compound & theory & remark & Rh-C bond length in the transition state (breaking bond) [angstrom] & imaginary frequency of the transition state (magnitude, rigid slab) [cm^-1] & net Bader charge on the adsorbate in the activated complex [e] & zero-point energy correction to the forward activation energy [eV] \\
\hline
reaction Rh(cyclo[CCH2CH2CHCHCH2CH2CH])(EtCp)* → Rh(EtCp)* + cyclo[CCH2CH2CHCHCH2CH2CH]* on Rh(211) & rev-vdW-DF2 & the saddle is mainly another motion than the bond's breaking & 3.40 & 150 & -0.32 & -0.14 \\